Simulation summary

SG4 gives the (10-10) face of trigonal intermetallic Sc3Pd2Ni (space group P-3m1, #164) (7.9-Å-thick slab) a calculated energy band gap of 0.0 eV.
HSE06 gives the (11-20) face of rhombohedral AuBa2BrO2 (space group R-3m, #166) (4.3-Å-thick slab) a calculated energy band gap of 3.3 eV.
HLE17 predicts that monoclinic PbSe (lead selenide) (space group C2/m, #12) has a calculated energy band gap of 0.2 eV. As measured, PbSe (Fm-3m) has a band gap of 0.27 eV (approximate).
TM gives tetragonal Sr2HgPd4Sb3 (strontium mercury palladium antimonide) (space group P-4m2, #115) a calculated energy band gap of 0.0 eV.